DFT results

Task: estimate the SOGGA result for Pb7SnS8 (space group Fm-3m).
Answer: theoretical band gap 0.00 eV

Task: estimate the HSE06 hybrid DFT result for vanadium ditelluride (VTe2) (space group No. 187) (spins ferromagnetic).
Answer: theoretical band gap 0.48 eV

Task: estimate the GW (G0W0@r2SCAN) result for MgZnSSe (space group No. 6) (+1.6% biaxial strain in the (001) plane).
Answer: theoretical band gap 3.59 eV

As measured, unstrained NbAl3 (phase not stated) has a band gap of 0 eV (metallic, no gap).
Q: What does HISS give for D022 NbAl3 (space group I4/mmm) (-1% biaxial strain in the (110) plane)?
A: The theoretical band gap is 0.00 eV.